[DFT-PBEsol] intermetallic Ti3TaCoAl5 (P4mm), neutral Co(Ti) defect (site 3 of 3), supercell of 40 atoms (remark: doubtful): M_tot per cell = 2.52 μ_B
[r2SCAN+rVV10] chromium gold selenide (CrAuSe4) (P2/m), neutral V(Se) defect (next to 2 Cr and 1 Se), supercell of 24 atoms: M_tot per cell = 0.000 μ_B, largest local spin magnetic moment μ_spin = 3.028 μ_B
[rVV10] Zr2Sn2S3Se5 (P3m1), neutral Sn(Se) defect (site 5 of 5), supercell of 36 atoms (remark: doubtful: the moment doesn't fit the electron count, so bands are partly filled on this k-mesh): M_tot per cell = 1.25 μ_B, largest local spin magnetic moment μ_spin = 0.316 μ_B
[DFT-r2SCAN] zinc chromium aluminum oxide (Zn2CrAl3O8) (R-3m), Mn(Cr) defect, 1 out of 4: M_tot per cell = 13 μ_B, largest local spin magnetic moment μ_spin = 3.479 μ_B
[rMGGAC] rubidium hexaiodopalladate(IV) (I4/m), neutral V(I) defect (5-fold site), supercell of 36 atoms: M_tot per cell = 1 μ_B, largest local spin magnetic moment μ_spin = 0.442 μ_B
[r2SCAN+D3(BJ)] iron rhodium selenide (FeRhSe2) (P-4m2), Te(Se) defect, 12.5% Te doping (remark: doubtful: the cells may be in different spin or electronic states, so their differences needn't come from the stated change): M_tot per cell = 13.55 μ_B
[BEEF-vdW] magnesium zinc oxide (MgZn4O5) (R3m), N(O) defect (site 4 of 5), 6.67% N doping (remark: doubtful): M_tot per cell = 1.001 μ_B, largest local spin magnetic moment μ_spin = 0.420 μ_B
[optB86b-vdW] magnesium zinc oxide (Mg2ZnO3) (Cmmm), Au(Mg) defect (site 1 of 3), 1 out of 16: M_tot per cell = 1 μ_B, largest local spin magnetic moment μ_spin = 0.492 μ_B
[WC] intermetallic CoPt3 (Pm-3m), Cr(Co) defect, 1 out of 8 (remark: doubtful): M_tot per cell = 21.79 μ_B
[DFT (LDA)] Mg3BN3 (P63/mmc), Zr substituting for Mg (3-fold site), 1 in 18 (remark: doubtful): M_tot per cell = 0.001 μ_B
[DFT-r2SCAN] CaS2O6, Sc(Ca) defect in a sheet, 1 out of 4: M_tot per cell = 1 μ_B, largest local spin magnetic moment μ_spin = 0.671 μ_B
[DFT-PBEsol] brownmillerite-type Sr2In2O5, Mn(In) defect (6-fold site), 1 out of 8: M_tot per cell = 4 μ_B, largest local spin magnetic moment μ_spin = 3.212 μ_B